reaction AlH3(N(CH3)3)* → AlH3* + N(CH3)3* on Al-terminated θ-CuAl2(001) by RPBE//rev-vdW-DF2 (remark: this method puts whole depositions too far uphill) -> reaction energy E_rxn, non-interacting separate adsorbates 0.35 eV
clean (110) surface of tungsten, C atom (in C4H9S; bonded to 3 H and C) of reacted BuSH (split into C4H9S (on W) and H (on W)), at a coverage of 0.88/nm² by RPBE ΔSCF on r2SCAN+rVV10 geometries (remark: its lab check passed, but had no case like this; other products may be lower) -> C 1s BE (vs. EF, one-point calibration to experiment) 284.83 eV
clean RuO₂(110) surface, removal of one surface atom as Ru(g), 1.18 nm² supercell by rev-vdW-DF2//r2SCAN+rVV10 (remark: not checked against measurements; an upper bound; its electronic state is in doubt) -> lowest removal energy found among the sites, with any ligands supplied by the surface 8.45 eV
amorphous In-Ga-Zn oxide (In:Ga:Zn = 3:1:2), O atom (bonded to 4 In; 2.97 Å from the defect) at interstitial H (charge -1; as H on metal; nearest metals In at 1.8 Å, In at 2.1 Å, Zn at 2.6 Å, Ga at 3.1 Å and In at 3.2 Å) by LAK on r2SCAN geometries (remark: such values missed their lab check; a learned potential made the glass; usually not the lowest form at this charge) -> NQCC C_Q for ¹⁷O -2.27 MHz
gas-phase reaction MoOF4 + Si(OH)3(Si(OH)3) → MoO(Si(OH)3)F3 + SiF(OH)3, second reactant: a molecular model of an oxygen vacancy, which is an Si-Si bond; surface modeled: silica by transition-state theory with Eckart tunneling on ωB97M-V//ωB97X-D3(BJ) (ωB97X-V for some structures) (remark: not checked against measurements; another of the model's groups binds in the highest saddle, which may lie too low) -> log₁₀ of the rate coefficient in cm³ molecule⁻¹ s⁻¹ at 100 °C in the high-pressure limit -25.1, log₁₀ of the rate coefficient in cm³ molecule⁻¹ s⁻¹ at 200 °C in the high-pressure limit -23.3, log₁₀ of the rate coefficient in cm³ molecule⁻¹ s⁻¹ at 300 °C in the high-pressure limit -22.0, log₁₀ of the rate coefficient in cm³ molecule⁻¹ s⁻¹ at 400 °C in the high-pressure limit -21.1
gas-phase dissociative ionization e⁻ + Al(OMe)2 → Al(OMe)⁺ + OCH3 + 2 e⁻ by B2GP-PLYP-D3(BJ)//ωB97X-D3(BJ) (remark: not checked against measurements) -> 0 K thermochemical threshold energy 11.39 eV
the reaction Ir(MeCp)(cod)* + O* → Ir(MeCp)* + cyclo[CH(O)CH2CH2CHCHCH2CH2CH]* on Ir(211), cod: 1,5-cyclooctadiene by rev-vdW-DF2 (remark: this method missed its lab check; a much lower path may exist) -> activation barrier with respect to the separately adsorbed reactants 3.11 eV
gas-phase dissociation SiMe(NC4H8) → SiMe + NC4H8, ligand: pyrrolidino by CCSD(T)//ωB97X-D3(BJ) (remark: not checked against measurements) -> dissociation energy at 0 K 4.04 eV
Zn-doped polar orthorhombic Hf₀.₅Zr₀.₅O₂ (Pca2₁) with Zn on 3.12% of cation sites and charge-compensating vacancies on 1.56% of O sites, (001) epitaxial film, 0% biaxial strain, alloy modeled by one Zr₁₆Hf₁₅ZnO₆₃ SQS by r2SCAN+rVV10 -> average Born effective charge of Zn 2.40 e, average Born effective charge of Hf 5.22 e, average Born effective charge of Zr 5.30 e, average Born effective charge of O -2.63 e
gas-phase ion-pair formation e⁻ + (CH2SiCl2)2 → C2H4Cl3Si2⁺ (SMILES Cl[Si]1C[Si](Cl)(Cl)C1) (rearranged) + Cl⁻ + e⁻, parent molecule: 1,1,3,3-tetrachloro-1,3-disilacyclobutane by ωB97M-V//ωB97X-D3(BJ) (remark: not checked against measurements) -> 0 K thermochemical threshold energy 8.31 eV
amorphous ternary oxide containing indium and gallium in a mole ratio of 1 to 5, Ga atom (bonded to 5 O; 3.69 Å from the defect) at an O vacancy holding one H (charge +1; as H on metal; the missing O was bonded to 3 Ga; nearest metals Ga at 2.0 Å, Ga at 2.2 Å, Ga at 2.7 Å, Ga at 3.0 Å and Ga at 3.3 Å) by LAK on r2SCAN geometries (remark: such values missed their lab check; a learned potential made the glass; includes a lasting rearrangement of the glass) -> gallium-71 quadrupolar coupling C_Q -9.2 MHz
gas-phase dissociative ionization e⁻ + BH2(OiPr) → BH(OiPr)⁺ + H + 2 e⁻ by B2GP-PLYP-D3(BJ)//ωB97X-D3(BJ) (remark: not checked against measurements) -> 0 K thermochemical threshold energy 10.26 eV
Σ33 (714)[11-2] symmetric tilt grain boundary in diamond-cubic Si by GGA-PBEsol (remark: not checked against measurements; may depend on the cell's size) -> grain boundary formation energy 0.512 J m⁻²
clean (0001) surface of ruthenium, surface Ru atom (bonded to 9 Ru, and to 2 C of the adsorbate; 0.1 Å below the adsorbate-free surface's top heavy atom; one of 3 alike) beside the adsorbed product of the step C5H5* → C5H4* + H* (earlier: Cp is adsorbed alone), at a coverage of 0.99/nm² by RPBE ΔSCF on r2SCAN+rVV10 geometries (remark: its lab check passed, but had no case like this; the product may have lower forms) -> Ru 3d5/2 BE (vs. EF, one-point calibration to experiment) 279.81 eV, Ru 3d5/2 core-level shift with respect to the substrate line -0.19 eV
gaseous AlFI, name: fluoroiodoaluminium by CCSD(T)//ωB97X-D3(BJ) -> IP_ad 7.73 eV
amorphous SiO₂ with 4.1 OH/nm², MoCl5 adsorbed on a full inhibitor layer of CF3COOH (bound by CF3COOH + OH* → C2O2F3* + H2O; 3.4 per nm²), less one molecule per cell,, surface cell area 1.45 nm² by r2SCAN+rVV10 (remark: not checked against measurements; one patch of a glass that a learned potential made; the slab has a lower form) -> molecular E_ads, negative for exothermic adsorption -0.73 eV